First-principles data

Formula & Symmetry & Case & Theory & Shortest Ir–As separation, defect charge -1 [angstrom] & Ir dopant offset from the lattice site at q = -1 [angstrom] \\
\hline
Al8SbAs7 & F-43m & Ir on Al's site, an ordered alloy, on the 16e site with 3 As + 1 Sb neighbours at a mean 2.49 Å & HSE06 hybrid DFT & 2.41 & 0.22 \\